MoF6 adsorbed on a full inhibitor layer of ethanol (bound by EtOH → C2H5O* + ½ H2; 5.9 per nm²) on clean molybdenum (110) surface (1.54 nm² periodic slab model) was studied in r2SCAN+rVV10 (remark: the adsorbed precursor is ionized, so this holds only at about one per cell), where its shortest fluorine–hydrogen distance, from the molecule to an inhibitor equals 2.25 angstrom, its precursor Mo height above the top non-hydrogen atom of the undisturbed layer equals 2.0 angstrom and its net QTAIM (Bader) charge of the adsorbed species equals -0.98 e. Bis(hexafluoroacetylacetonato)copper adsorbed on a full inhibitor layer of (dimethylamino)trimethylsilane (bound by SiMe3(NMe2) + H* → SiC3H9* + C2H7N; 0.7 per nm²) on methylated amorphous SiO2 with 2.8 Si-CH3/nm² and 1.4 OH/nm² (model of SiOCH) (1.45 nm² periodic slab model) was studied in r2SCAN+rVV10 (remark: crowded by its periodic images; one patch of a glass that a learned potential made; the slab may have a lower form), where its shortest fluorine–hydrogen distance, from the molecule to an inhibitor equals 2.33 angstrom, its precursor Cu height above the top non-hydrogen atom of the undisturbed layer equals -0.6 angstrom and its net QTAIM (Bader) charge of the adsorbed species equals -0.05 e.